First-principles data

According to r2SCAN with a full core hole, an O atom (of a hydroxyl; neighbours Ga at 1.89 Å (which has 4 O), Zn at 2.00 Å (4 O), In at 2.48 Å (6 O); H at 1.017 Å; 1.02 Å from the defect) at interstitial H (charge +1; as a hydroxyl; nearest metals Zn at 2.4 Å, In at 2.6 Å, Ga at 2.6 Å, In at 2.8 Å and In at 2.9 Å) in amorphous InGaZnO4 quenched at 270 K/ps (remark: such values missed their lab check; a learned potential made the glass) has a shift in the O K-edge absorption threshold with respect to the same atom without the defect of 1.60 eV and an O K-edge absorption centroid shift relative to the same atom without the defect of 1.53 eV.